We ran r2SCAN+rVV10 with HSE06 band edges on F-43m GaSb(110) on R-3m Sr2NBr(10-14) and found that its valence band offset of the film with respect to the substrate is 0.877 eV and its conduction band offset of the film with respect to the substrate is -1.39 eV.
We ran DFT (r2SCAN) on InAs(110) with a LaSi₂ overlayer and found that its interfacial energy is -0.315 J/m2.
When Ta on InAlP2(110) is calculated with DFT (r2SCAN), the interfacial energy is -0.262 J/m2.
We ran r2SCAN+rVV10 on Fm-3m HoS(100) on Pnma ZrPtGe(100) and found that its work of separation W_sep is 2.21 J/m2, its shortest distance across the interface is 2.50 Å and its ΔΦ (film relative to the substrate) is -1.25 eV.
We ran HSE06 + SOC on the GaAs/Al₀.₅Ga₀.₅As₀.₈₁₂₅Sb₀.₁₈₇₅ heterojunction, (001) orientation, at the in-plane lattice constant of GaAs and found that its conduction band offset of the second layer with respect to the first layer is 0.283 eV, its valence band offset of the first layer with respect to the second layer is -0.0288 eV, its calculated bandgap of the first layer is 1.30 eV and its calculated bandgap of the second layer is 1.56 eV.
We ran r2SCAN+rVV10 on BiGaO₃(100) [Pcca] covered by NiAs(101̄0) [P6₃/mmc], lattice match 2 (remark: this method failed a lab check: work of separation) and found that its work of separation W_sep is 0.551 J/m2.
When CuPd(110)/Mo₂C(110) is calculated with r2SCAN+rVV10, the work of separation W_sep is 3.75 J/m2, the min(W_sep, 2γ_metal) is 3.75 J/m2, the angle of contact is 23.1 ° and the interfacial distance is 1.71 Å.
When Pnma Nb2C(201) on Fm-3m LaSe(100) is calculated with r2SCAN+rVV10, the work of separation W_sep is 1.91 J/m2, the shortest distance across the interface is 2.45 Å and the ΔΦ (film relative to the substrate) is 1.68 eV.
When Pbcn CaNb2O6(010) on Fm-3m CaF2(110), fit 2 is calculated with r2SCAN+rVV10 with HSE06 band edges, the valence band offset of the film with respect to the substrate is 2.14 eV and the conduction band offset of the film with respect to the substrate is -2.07 eV.
We ran r2SCAN+rVV10 on Li₂Se(110) [Fm3̄m] covered by HfSiO₄(100) [I4₁/amd] and found that its work of separation W_sep is 1.16 J/m2, its shortest distance across the interface is 1.96 Å and its interfacial dipole shift is 0.477 eV.
We ran r2SCAN+rVV10 on Ir(001)/PbWO₄(001) (remark: this method failed a lab check: a work of adhesion's change between two substrates) and found that its work of separation W_sep is 1.12 J/m2, its min(W_sep, 2γ_metal) is 1.12 J/m2 and its angle of contact is 133 °.
We ran DFT (PBEsol) on orthorhombic FeMoP [#62] and found that its shear modulus is 133 GPa and its modulus of elasticity is 347 GPa.
We ran r2SCAN+rVV10 on AlSb(110) [F4̄3m] covered by NbSe₂(0001) [P6₃/mmc] and found that its shortest distance across the interface is 2.41 Å and its interfacial dipole shift is 1.70 eV.
When Fm-3m NaH(100) on I-42d CuGaS2(103) is calculated with r2SCAN+rVV10, the work of separation W_sep is 0.469 J/m2, the shortest distance across the interface is 1.57 Å and the interfacial dipole shift is -1.49 eV.
When NdHg(110) [Pm3̄m] covered by Cr₃C(011) [Pnma] is calculated with r2SCAN+rVV10, the work of separation W_sep is 3.19 J/m2, the shortest distance across the interface is 2.75 Å and the ΔΦ (film relative to the substrate) is 1.27 eV.
We ran r2SCAN+rVV10 on SrO(100) [Fm3̄m] covered by HfO₂(001) [Pbca], lattice match 2 and found that its work of separation W_sep is 1.53 J/m2, its shortest distance across the interface is 2.16 Å and its interfacial dipole shift is 3.18 eV.
We ran r2SCAN+rVV10 on Na(111) [Im3̄m] covered by LaPd₃(111) [Pm3̄m] and found that its work of separation W_sep is 1.42 J/m2, its shortest distance across the interface is 2.89 Å and its ΔΦ (film relative to the substrate) is 0.986 eV.
We ran r2SCAN+rVV10 on Cu₂MgSiS₄(010) [Pmn2₁] covered by Cu(100) [Fm3̄m] and found that its shortest distance across the interface is 2.30 Å and its interfacial dipole shift is 0.136 eV.
We ran r2SCAN with HSE06 band edges on Yb on InGaAs2(001) (remark: this method failed a lab check: a barrier's change between two contacts on one III–V crystal; this method failed a lab check: a barrier's change between two nitrides or other such compounds on Si or Ge) and found that its n-type barrier height is -0.600 eV and its p-type barrier height is 1.12 eV.
When Ba₂OTe(001) [P4/nmm] covered by Si(100) [Fd3̄m] is calculated with r2SCAN+rVV10, the work of separation W_sep is 0.759 J/m2, the shortest distance across the interface is 2.69 Å and the interfacial dipole shift is 1.88 eV.
When tetragonal Cu₂CaO₂ [#141] is calculated with DFT (r2SCAN), the heat of formation is -1.5 eV atom⁻¹.
When Pnma BaCu2S2(100) on Fm-3m CaSe(100) is calculated with r2SCAN+rVV10, the work of separation W_sep is 0.959 J/m2, the shortest distance across the interface is 2.33 Å and the interfacial dipole shift is 0.899 eV.
When Ti₃Lu on an a-ZrO₂ substrate is calculated with DFT (r2SCAN) (remark: a learned potential made the glass), the vacuum work function of the electrode cleaved from the insulator is 3.33 eV and the work of adhesion Wad for rigid separation is 4.37 J/m2.
We ran r2SCAN+rVV10 with HSE06 band edges on AlGa₃N₄(010) [Cm] [wurtzite (11-20)] contacted by V(100) [Im3̄m] (remark: this method failed a lab check: a barrier's change between two metals on one substrate) and found that its n-type barrier height is 1.12 eV and its p-type barrier height is 2.62 eV.
When HfSiO₄(101) [I4₁/amd] covered by ZrSe₂(0001) [P3̄m1], lattice match 2 is calculated with r2SCAN+rVV10, the work of separation W_sep is 0.504 J/m2, the shortest distance across the interface is 2.86 Å and the interfacial dipole shift is -0.407 eV.
When YNiSb(110) [F4̄3m]/HfO₂(110) [Fm3̄m] is calculated with r2SCAN+rVV10 with HSE06 band edges, the valence band offset of the film with respect to the substrate is 4.11 eV and the conduction band offset of the film with respect to the substrate is -0.919 eV.
When GaP(110) with a Sc overlayer is calculated with DFT (r2SCAN), the interfacial energy is -2.86 J/m2.
When LaYO₃(100) [Pnma] covered by WC(101̄0) [P6̄m2] is calculated with r2SCAN+rVV10, the shortest distance across the interface is 1.44 Å and the interfacial dipole shift is 2.34 eV.
We ran r2SCAN+rVV10 with HSE06 band edges on Pnnm NiSb2(010) on R-3m Th3N4(01-15) (remark: this method failed a lab check: a barrier's change between two metals on one substrate) and found that its n-type barrier height is 1.32 eV and its p-type barrier height is 0.917 eV.
We ran r2SCAN+rVV10 on Im-3m Li(100) on Pbcn W2C(111) and found that its work of separation W_sep is 2.66 J/m2, its shortest distance across the interface is 2.01 Å and its ΔΦ (film relative to the substrate) is -1.41 eV.
When CdBr2 on CdPSe3 is calculated with r2SCAN+rVV10 with HSE06 band edges (remark: this method failed a lab check: barrier for holes), the valence band offset of the bottom layer with respect to the top layer is 1.70 eV.
We ran DFT (r2SCAN) on SiGe(100) with a Sn overlayer and found that its interfacial energy is 0.449 J/m2.